Simulation summary

Formula & Symmetry & Case & Method & RMS displacement of Te along one axis at 298 K (r2SCAN+rVV10) [Å] \\
\hline
La5SbTe4 & R-3m & element: Te & r2SCAN+rVV10, harmonic & 0.0978 \\